DFT results

amorphous InGaZnO4 of low density (4.75 g/cm³), H on metal at an O vacancy holding one H (charge +1) by HSE06 on r2SCAN geometries (remark: such values missed their lab check, which had only other elements; a learned potential made the glass; some sites include a lasting rearrangement of the glass) => average absolute value of C_Q(²H) across 24 sites 0.059 MHz, min. absolute ²H QCC (C_Q, 24 sites) 0.029 MHz, ²H nuclear quadrupole coupling constant C_Q (absolute value, maximum over 24 sites) 0.084 MHz, spread (1 s.d.) in the absolute value of the nuclear quadrupole coupling constant C_Q of ²H among 24 sites 0.015 MHz
In-Zn-O in the amorphous phase (In:Zn at. ratio 1:3), hydroxyl's H at interstitial H (charge -1; with two electrons trapped on metals) by r2SCAN (remark: such values missed their lab check, which had only other elements; a learned potential made the glass; most sites may ionize in a larger cell; most sites include a lasting rearrangement of the glass; most sites are probably less stable than at charge +1) => ²H NQCC magnitude abs(C_Q), averaged over the 7 sites where its O is bonded to 3 Zn 0.235 MHz
amorphous oxide with a metal composition of In:Ga:Zn = 3:2:1, hydroxyl's H at an O vacancy holding two H (charge +2) by r2SCAN (remark: such values missed their lab check, which had only other elements; a learned potential made the glass) => average absolute value of C_Q(²H) across 8 sites 0.225 MHz, min. absolute ²H QCC (C_Q, 8 sites) 0.098 MHz, ²H nuclear quadrupole coupling constant C_Q (absolute value, maximum over 8 sites) 0.300 MHz, spread (1 s.d.) in the absolute value of the nuclear quadrupole coupling constant C_Q of ²H among 8 sites 0.069 MHz, arithmetic mean of the ²H C_Q magnitudes at the 3 sites where the O carrying the H is bound to 2 In and 1 Ga 0.221 MHz, arithmetic mean of the ²H C_Q magnitudes at the 4 sites where the O carrying the H is bound to 1 In and 1 Ga 0.259 MHz
In-Zn-O in the amorphous phase (In:Zn at. ratio 2:1), hydroxyl's H at two interstitial H from a split H2 (charge 0) by r2SCAN (remark: such values missed their lab check, which had only other elements; a learned potential made the glass) => average absolute value of C_Q(²H) across 4 sites 0.215 MHz, min. absolute ²H QCC (C_Q, 4 sites) 0.173 MHz, ²H nuclear quadrupole coupling constant C_Q (absolute value, maximum over 4 sites) 0.270 MHz, spread (1 s.d.) in the absolute value of the nuclear quadrupole coupling constant C_Q of ²H among 4 sites 0.041 MHz
In-Ga-O in the amorphous phase (In:Ga at. ratio 3:1), H on metal at an O vacancy holding two H (charge +2) by LAK on r2SCAN geometries (remark: such values missed their lab check, which had only other elements; a learned potential made the glass; some sites include a lasting rearrangement of the glass) => average absolute value of C_Q(²H) across 8 sites 0.058 MHz, min. absolute ²H QCC (C_Q, 8 sites) 0.022 MHz, ²H nuclear quadrupole coupling constant C_Q (absolute value, maximum over 8 sites) 0.103 MHz, spread (1 s.d.) in the absolute value of the nuclear quadrupole coupling constant C_Q of ²H among 8 sites 0.031 MHz
amorphous oxide with a metal composition of In:Ga:Zn = 1:2:1, H on metal at an O vacancy holding one H (charge +1) by HSE06 on r2SCAN geometries (remark: such values missed their lab check, which had only other elements; a learned potential made the glass; some sites include a lasting rearrangement of the glass) => average absolute quadrupolar coupling constant C_Q of H-2, 7 sites bonded to 1 In and 1 Ga 0.075 MHz, average absolute quadrupolar coupling constant C_Q of H-2, 3 sites bonded to 1 In and 1 Zn 0.055 MHz
amorphous In-Ga oxide (In:Ga = 1:2), H on metal at an O vacancy holding one H (charge +1) by LAK on r2SCAN geometries (remark: such values missed their lab check, which had only other elements; a learned potential made the glass; some sites aren't minima in HSE06; some sites include a lasting rearrangement of the glass) => average absolute value of C_Q(²H) across 24 sites 0.072 MHz, min. absolute ²H QCC (C_Q, 24 sites) 0.041 MHz, ²H nuclear quadrupole coupling constant C_Q (absolute value, maximum over 24 sites) 0.101 MHz, spread (1 s.d.) in the absolute value of the nuclear quadrupole coupling constant C_Q of ²H among 24 sites 0.016 MHz, mean ²H abs(C_Q), 5 sites bonded to 1 Ga 0.080 MHz, mean ²H abs(C_Q), 6 sites bonded to 2 Ga 0.073 MHz